With r2SCAN+rVV10, we obtain for the 6-cation-layer free-standing (001) slab of α-PbO2-structured TiO2 (Pbcn) (Miller indices referred to a 4.5 × 5.5 × 4.9 Å cell, clean surface) (remark: not checked against measurements) an average nearest-neighbour bond length in cation plane 1 counted inwards from the surface (mean of upper and lower faces) of 1.876 Å, an average nearest-neighbour bond length in cation plane 2 counted inwards from the surface (mean of upper and lower faces) of 1.935 Å and an average nearest-neighbour bond length in cation plane 3 counted inwards from the surface (mean of upper and lower faces) of 1.938 Å.

With scalar-relativistic CCSD(T), we obtain for an isolated pair of neutral V and Xe atoms (lowest electronic state found, spin-unrestricted) (remark: unlike r2SCAN's) a net number of unpaired electrons at 2 Å of 3, a net number of unpaired electrons at 2.2 Å of 3 and a net number of unpaired electrons at 3 Å of 3.

With r2SCAN+rVV10, we obtain for the RhAl(110)/wz-AlN(0001)/RhAl(110) stack in short circuit (CsCl-structure RhAl strained onto a film of 8 cation planes, atomically abrupt contacts, single-domain state, plane numbering follows the polarization direction) (remark: not checked against measurements; the electrode is strained by up to 6.4%) a layer-projected DOS at the Fermi energy, cation layer 7 of 0.0044 per eV per cation and a layer-projected DOS at the Fermi energy, cation layer 8 of 0.016 per eV per cation.

Calculations on HCN adsorbed on Co/Si-terminated CoSi(100) with optB88-vdW//rev-vdW-DF2 (remark: the same calculation in rev-vdW-DF2 missed its lab check) yield an E_ads (negative if bound) of -1.21 eV and an energy of formation from CH4(g), NH3(g) and H2(g) of 1.89 eV.

With r2SCAN meta-GGA, we obtain for an isolated 0.22 nm thick (0001) slab of hexagonal NbSi2 (P6_222, No. 180) (1 ML, T = 300 K, I ∥ [10-10]) (remark: not checked against measurements; magnetic here, unlike the bulk, perhaps spuriously; another spin state competes) a width-normalised Sharvin conductance GSh/W of 4.65 G₀/nm, a ballistic conductance per unit area of 1.64 ×10¹⁵ S/m², a ballistic G/A as a fraction of the bulk value of 4.76, a σ/σ_bulk in the constant relaxation time approximation with τ = τ_bulk of 7.58 and a majority-spin ballistic conductance fraction G_maj/(G_maj + G_min) of 37 %.

With harmonic transition-state theory on r2SCAN+rVV10//rev-vdW-DF2, we obtain for the reaction Ir(CH3CH(CH2)CH3)F5* → IrF5* + CH3CH(CH2)CH3* on Al/Ir-terminated IrAl(110) (remark: the same calculation in rev-vdW-DF2 missed its lab check on barriers; the barrier may be far too high, as the path may not begin at the reactant's lowest pose; only an estimate, as no saddle converged) a lg(k_rev/s⁻¹) at 300 °C, site-normalised, unit coverages of 3.9.

Calculations on the recoil ejection of SiF from the surface of α-cristobalite SiO2(101) at a coverage of 4.9 F/nm² (COM kick to SiF along the outward normal, E_recoil = 24.24 eV, 3 Si-O bonds to slab, group's Si at depth 1.45 Å from topmost atom, A_cell = 1.63 nm², T = 0 K, one run) with r2SCAN molecular dynamics yield an outward z-displacement of SiF at time 5.45 fs of 0.53 Å, an outward z-displacement of SiF at time 11.11 fs of 1.02 Å, an outward z-displacement of SiF at time 18.4 fs of 1.54 Å, an outward z-displacement of SiF at time 26.95 fs of 2.04 Å, an outward z-displacement of SiF at time 37.5 fs of 2.56 Å and an outward z-displacement of SiF at time 48.12 fs of 3.03 Å.

With HSE06 ΔSCF on r2SCAN+rVV10 geometries, we obtain for a surface Zn atom (bonded to 4 O; 1.7 Å below the adsorbate-free surface's top heavy atom) beside reacted ZnEt2 (split into C2H5Zn (on O) and C2H5 (on In)) on clean a-InGaZnO4 slab (surface coverage 0.86 nm⁻²) (remark: its lab check passed, but had no case like this; one small patch, and a learned potential made the glass; other products may be lower) a Zn 2p3/2 BE shift from the substrate signal of 0.35 eV.

With PBEsol on HSE06 geometries, we obtain for a Mo_{Si} center in Si-I (charge -1, spin 1/2, about D2d symmetry, nucleus: Si with 4 Si at 2.35 to 2.36 Å, 3.87 Å from the atom with the most spin, mean of 4 alike) (remark: the isotropic part lacks core polarization) a ²⁹Si isotropic hyperfine coupling constant of -41.9 MHz and a ²⁹Si anisotropic HFCC A_aniso (A∥ = A_iso + 2A_aniso) of -2.28 MHz.

With LDA on r2SCAN geometries, we obtain for the IDB*-type inversion domain boundary on the (10-10) plane of hexagonal SiC (P6_3mc, No. 186) (remark: not checked against measurements) a fault energy per unit area of 496 mJ/m².

Calculations on a superlattice of alternating (110) layers of perovskite SrTiO3 and LaAlO3 (repeated bilayers of 2 and 2 cation planes, free of stress, P2/m symmetry, pseudocubic axes chosen so that a ≤ b) with DFT-LDA (remark: the same calculation in PBEsol on the r2SCAN+rVV10 structure missed its lab check) yield an ε∞,aa of 5.34, a bb component of the electronic dielectric tensor of 5.42 and an ε∞ along c of 5.41.

Calculations on the aqueous Ge(SiH3)(OH)2-SiH3 + F⁻ reaction (Ge–Si cleavage, SiGe cluster model) (no further explicit waters, etchant at 1 mol/L, associative path) with PBE0-D3(BJ)/SMD//B3LYP-D4 (remark: this method missed its lab check; with so few waters the separated reactants lie too high, so the etchant seems too reactive) yield a Gibbs free energy change from the separated reactants to the product complex at 25 °C of -19.8 kJ/mol.